DFT results

| Crystal | Symmetry | Case | Method | Remark | net magnetization [μB per atom] |
|---|---|---|---|---|---|
| tetragonal copper nitroprusside (FeCuC5N6O) | - | -2.4% (001) biaxial strain | HSE | - | 0.07 |
| Fe-Co-Ni compound Fe8Co3Ni | C2/m | - | HSE12s | - | 2.76 |
| ReFeB2 (rhenium iron boride) | Amm2 | - | GGA-PBEsol | - | 0.36 |
| Fe-Pt-Hg compound FePt2Hg | P4/mmm | - | PBEsol+SOC | - | 0.89 |
| Ti4PdAg3 | P4/mmm | on the lattice of Sc4PdAg3 | r²SCAN | - | 0.71 |
| Dy2CN2O2 | P-3m1 | - | HSE | - | 1.43 |
| TiVCo2As2 | P-4m2 | - | GGA-PBEsol | - | 0.16 |
| Y-Ti-Al compound Y4TiAl5 | P4/mmm | - | GGA-PBEsol | - | 0.07 |
| SrRuTeO6 | P312 | external pressure of 5 GPa | vdW-DF2 | - | 0.22 |
| MgFe2O3 (magnesium iron oxide) | C2/m | external pressure of 4.5 GPa | N12 | not the ground state | 0.00 |
| BaMoAsO6 | P312 | - | vdW-DF2 | - | 0.00 |
| Ta2CrMn2V | C2/m | - | r2SCAN+rVV10 | doubtful | 0.40 |
| CaPr2S3 (calcium praseodymium sulfide) | P-3m1 | - | HSE | - | 0.71 |
| Fe3PbGe2 | P-6m2 | - | PBEsol+SOC | - | 1.01 |
| Ir2CoNi | C2/m | -0.75% uniaxial strain along [100] | N12 | - | 0.48 |
| TiAuCl6 (titanium gold chloride) | P-1 | keeping the ZrAuCl6 lattice | rVV10 | - | 0.10 |
| Mn-Au-Ga compound MnAu2Ga | Fm-3m | - | OFR2 | - | 1.01 |
| Fe-Pt-Ni compound FePt2Ni | P4/mmm | - | GGA-PBEsol | - | 1.15 |
| Fe7Al2 | P-3m1 | +3.6% biaxial strain in the (0001) plane | HSE | - | 2.19 |
| Sr2IrRuFe2Ge4 | C222 | - | r²SCAN | - | 0.50 |
| CaFe2As2 (calcium iron arsenide) | P-3m1 | - | GGA-PBEsol | not the ground state | 0.60 |
| Re-Co-Ga compound Re2CoGa | F-43m | - | DFT-LDA | - | 0.39 |
| Co-Ni-Al compound Co2NiAl | P4/mmm | external pressure of 3 GPa | r²SCAN | - | 0.78 |
| ScMnGe (scandium manganese germanide) | P-62m | - | GGA-PBEsol | - | 0.68 |
| EuAgSeF | P4/nmm | +1% uniaxial strain along [110] | r²SCAN | - | 1.75 |
| Co-Pt-Ni compound Co3Pt3Ni2 | Fmmm | - | HSEsol | - | 1.19 |
| Mn5SSe3Te | R3m | keeping the Zn5SSe3Te lattice | GGA-PBEsol | - | 2.25 |
| CeLiGe (cerium lithium germanide) | P6_3/mmc | - | rev-vdW-DF2 | - | 0.27 |
| BaMnGe (barium manganese germanide) | P4/nmm | (100) in-plane biaxial strain of -3%, no out-of-plane cell relaxation | GGA-PBEsol | - | 0.74 |
| V2MoS5Te | P3m1 | - | DFT-LDA | - | 0.14 |
| Ni-Pd compound Ni2Pd7 | Fmmm | - | r²SCAN | doubtful: two programs disagree under PBEsol | 0.48 |
| GdGa3O6 (gadolinium gallium oxide) | R3 | - | PBEsol+U | - | 0.70 |